With r2SCAN+rVV10, we obtain for a polar Pca2_1 Hf$_{0.5}$Zr$_{0.5}$O$_2$(111) slab between the Mo faces of two MoN(0001) electrodes shorted together (ferroelectric: ordered alloy, 6 cation layers, single domain, electrodes: NiAs-type MoN strained to the ferroelectric, interfaces: abrupt, polarization reference: cubic fluorite) (remark: not checked against measurements; the electrode is strained by up to 5.4%) an out-of-plane polarisation at the film centre normalised to the bulk value of 89 %. With r2SCAN+rVV10, we obtain for a shorted FeCAP made of (001)-oriented Pca21 HfO$_2$ and Re(0001) electrodes (hcp rhenium constrained to the film's in-plane cell, film 8 cationic layers thick, one domain, sharp interfaces, polarization defined against the cubic fluorite parent) (remark: not checked against measurements; the electrode is strained by up to 5.3%) an out-of-plane polarisation at the film centre normalised to the bulk value of 119 %. Calculations on the Al(111)/w-Al$_{0.67}$Sc$_{0.33}$N(0001)/Al(111) capacitor in short circuit (12 cation layers thick, ordered alloy with minority cations in zigzag chains, fcc Al strained to match the film, abrupt interfaces, single domain) with r2SCAN+rVV10 (remark: not checked against measurements; an electrode reconstructed) yield an out-of-plane polarisation at the film centre normalised to the bulk value of 101 %. Calculations on a shorted FeCAP made of (111)-oriented Pca21 Hf$_{0.5}$Zr$_{0.5}$O$_2$ and Ru(0001) electrodes (6 cation planes thick, ordered alloy, hcp Ru strained to fit the film, abrupt single-domain model, polarization counted from cubic fluorite, with Al in place of all the outermost cations and 1/2 O removed for each outermost cation at its top interface, polarized toward the top interface) with r2SCAN+rVV10 (remark: not checked against measurements) yield an out-of-plane polarisation at the film centre normalised to the bulk value of 97 %. Calculations on a polar Pca2_1 Hf$_{0.5}$Zr$_{0.5}$O$_2$(001) slab between the Ti faces of two TiN(111) electrodes shorted together (8 cation planes thick, ordered alloy, at -1% biaxial strain, rock-salt TiN strained to fit the film, abrupt single-domain model, polarization counted from cubic fluorite) with r2SCAN+rVV10 (remark: not checked against measurements) yield an out-of-plane polarisation at the film centre normalised to the bulk value of 99 %. Calculations on a shorted FeCAP made of (001)-oriented Pca21 HfO$_2$ and Hf(0001) electrodes (hcp hafnium constrained to the film's in-plane cell, film 8 cationic layers thick, one domain, sharp interfaces, polarization defined against the cubic fluorite parent) with r2SCAN+rVV10 (remark: not checked against measurements; the electrode is strained by up to 5.6%) yield an out-of-plane polarisation at the film centre normalised to the bulk value of 109 %. Calculations on a shorted capacitor of wurtzite AlN (0001) between Ni-ended NiAl(001) electrodes (8 cation planes thick, CsCl-type NiAl strained to fit the film, abrupt single-domain model) with r2SCAN+rVV10 (remark: not checked against measurements; the electrode is strained by up to 6.0%) yield an out-of-plane polarisation at the film centre normalised to the bulk value of 99 %. With r2SCAN+rVV10, we obtain for a ferroelectric orthorhombic (Pca2_1) Hf$_{0.5}$Zr$_{0.5}$O$_2$ (001) film sandwiched between short-circuited SrO-terminated SrVO$_3$(001) electrodes (8 cation planes thick, ordered alloy, cubic perovskite SrVO3 strained to fit the film, abrupt single-domain model, polarization counted from cubic fluorite) (remark: not checked against measurements; the electrode is strained by up to 6.8%) an out-of-plane polarisation at the film centre normalised to the bulk value of 113 %.